First-principles data

According to r2SCAN meta-GGA, the (21-30) face of Hf-Fe-Ga compound Hf6FeGa2 (space group P-62m) has a specific surface energy of 1.93 J m⁻².